amorphous Ga-Zn oxide (Ga:Zn = 5:1), Zn atom (bonded to 4 O; 3.32 Å from the defect) at an O vacancy holding two H (charge +2; as one H on metal and a hydroxyl; the missing O was bonded to 2 Ga and 1 Zn; nearest metals Ga at 1.8 Å, Ga at 2.1 Å, Zn at 2.5 Å, Ga at 2.9 Å and Ga at 3.1 Å) by r2SCAN meta-GGA (remark: such values missed their lab check; a learned potential made the glass) => nuclear quadrupole coupling constant C_Q of ⁶⁷Zn -24.9 MHz, EFG asymmetry parameter η 0.29